compound & symmetry & functional & remark & density of states N(E) averaged over approximately E$_F$ ± 0.4 eV [states/eV per atom] \\
\hline
scandium bismuth oxide Sc$_6$BiO$_{12}$ & R-3 & hybrid DFT (HSE06) & - & 0.428 \\
B1 CdSe & - & HISS & doubtful: the average over energy may be far from the value at the Fermi level itself, and can even change the other way & 0.048 \\